First-principles data

## KN3 (R-3m)
HSE06 results
calculated smallest valence-to-conduction band separation at the same k-point: 6.07 eV

## cubic ArTlTaCl6 (F-43m)
r²SCAN+rVV10 results
mass per unit volume: 4.39 g/cm3
energy above the convex hull of competing phases: 12 meV atom⁻¹
cohesive energy of the solid: 3.48 eV per atom

## tetragonal NiMnNdGe2 (P4/nmm)
r²SCAN results
remark: 4f levels left out
calculated VBM–CBM gap: 0.0 eV

## trigonal CrCs2O4 (P-3m1)
PBE results
net spin moment: 0.0 Bohr magnetons per atom

## monoclinic Ti3Sc2C5 (C2/m)
PBE results
mass per unit volume: 4.39 g/cm3
energy above the convex hull of competing phases: 133 meV atom⁻¹
cohesive energy of the solid: 6.89 eV per atom
density of states at the Fermi level: 0.38 per eV per atom

## orthorhombic PtNiMgO4 (Imma)
HSE06 results
net spin moment: 0.0 Bohr magnetons per atom

## tetragonal BiAcRa2O6 (I4/m)
r²SCAN results
mass per unit volume: 8.95 g/cm3
cohesive energy of the solid: 5.08 eV per atom

## monoclinic Zr4Se9S3 (Pm), gap: HSE06, wavelength: 589, thickness: 500
r²SCAN+rVV10 with independent particles and HSE06's gap results
independent-particle electronic dielectric constant: 9.35

## KCr(CO3)2 (R-3)
r²SCAN results
mass per unit volume: 2.93 g/cm3
cohesive energy of the solid: 5.53 eV per atom

## trigonal WLi2KO3F3 (P3)
r²SCAN+rVV10 results
mass per unit volume: 4.03 g/cm3
energy above the convex hull of competing phases: 70 meV atom⁻¹
cohesive energy of the solid: 5.14 eV per atom

## hexagonal Co3Ta3B2P (P-6)
r²SCAN results
formation energy from the elements: -0.6 eV per atom

## KCdCrF5 (Pmmm)
r²SCAN+U results
net spin moment: 0.0 Bohr magnetons per atom